DFT results

InGaZnO4 [P2/m], interstitial F next to interstitial H, Ga and Zn ordered in rows, charge +1, spin 1/2, about C1 symmetry, nucleus: F with 2 Zn at 1.96 to 1.99 Å, 1 Ga at 2.02 Å and 1 H at 2.08 Å, part of the defect, 4.31 Å from the atom with the most spin by PBEsol on HSE06 geometries (remark: a lower, rearranged state exists; in a test radical the isotropic part was over 25% off the all-electron value) → isotropic ¹⁹F hyperfine coupling a 19.9 MHz, axial ¹⁹F hyperfine coupling b (A∥ = a + 2b) 34.5 MHz